When Cs2SnGeI6 (P4/m, #83) is calculated with r²SCAN (remark: doubtful: it includes the strain energy of another functional's geometry), the E_form is -1.1 eV/atom.

We ran MACE-MPA-0 (machine-learned potential) on Pb2Ge5Si5 (Pm, #6) and found that its E_form is 0.2 eV/atom.

We ran PBE on HfMo2N3 (P-3m1) (remark: doubtful: it includes the strain energy of another functional's geometry) and found that its E_form is -0.6 eV/atom.

When Fe3Co2Ni (P4/mmm, #123) is calculated with r²SCAN (remark: doubtful: it includes the strain energy of another functional's geometry), the E_form is -0.1 eV/atom.

We ran PBEsol on Ba2MgCl4I2 (I4/mmm) and found that its E_form is -2.1 eV/atom.

We ran AM05 on Mo3CrN4 (C2/m, #12) (remark: doubtful: it includes the strain energy of another functional's geometry) and found that its E_form is -0.7 eV/atom.

When Al3Sn (C2/m, #12) is calculated with PBEsol, the E_form is 0.1 eV/atom.

We ran PBE on CdGe2SiS5 (Cm, #8) and found that its E_form is -0.3 eV/atom.

We ran PBE on Sn4GeSTe4 (R3m) and found that its E_form is -0.2 eV/atom.

We ran PBEsol on Ru2Ga (Cmmm, #65) (remark: doubtful) and found that its E_form is 0.2 eV/atom.

When MgCdHg2Te4 (Pmm2, #25) is calculated with PW91 (remark: doubtful: it includes the strain energy of another functional's geometry), the E_form is -0.4 eV/atom.

When SrMgHfTiO6 (F-43m) is calculated with MACE-MPA-0+D3(BJ) (machine-learned potential), the E_form is -3.1 eV/atom.